{"formula": "MoTaW6", "sg": "No. 10", "case": "neutral Ta vacancy (V_Ta), calculated in a cell of 32 atoms", "xc": "PBEsol", "mean density of states in a window of roughly ±0.4 eV centred on EF [states/eV per atom]": 0.507}